Computed values

Pt10PbSi (Pmmm) by DFT (r2SCAN) → atomic volume 15.7 Å³ per atom
Al4Co2CuRu (#139) by PET-OMat-S (machine-learned potential) → compression modulus 165 GPa
Ir3Zn4 (R-3m) by hybrid DFT (HSE06) → formation energy per atom -0.08 eV per atom
AlLi2O4Sc (#166) by DFT (PBEsol) → reciprocal of the direction-averaged inverse hole effective mass 1.051 m_0